First-principles data

ωB97X-D3(BJ) run on Sb(N(CH3)2)3 + HCOOH → Sb(N(CH3)2)2(HCOO) + HN(CH3)2 (gas phase) finished: Sb-O bond length in the first product (bond formed by the reaction) = 2.09 Å, MBO(Sb–O) for the new bond in the first product = 0.76, Hirshfeld partial charge on the Sb atom of the first product = 0.52 e, distance between the newly bonded H and N atoms in the second product = 1.01 Å, Mayer bond order (MBO) of the newly formed H–N bond in the second product = 0.98